DFT results

According to DFT-PBE, LaRh3Ga2 (P6/mmm) (+2% isotropic strain within the (0001) plane) (remark: doubtful: the k-mesh, or the interpolation on it, may be too coarse) has a density of states within about 0.2 eV of the Fermi level of 0.548 states/eV per atom.
At the DFT-PBEsol level, ordered Sc0.5In0.5N (R-3m) (ε_[0001] = -2.25%, uniaxial) shows a mean transverse strain of 0.490 %.
According to DFT (LDA), ordered In1.5Al0.5O3 (R3) ((0001) plane strained biaxially by +1.6%, remaining dimensions unchanged) has a mean electron effective mass of 0.17 electron masses.
At the DFT-PBE level, Mg3Zn4O7 (R3m) (R3m ordered phase, 29% dissimilar pairs) shows a formation energy of -1.9 eV per atom.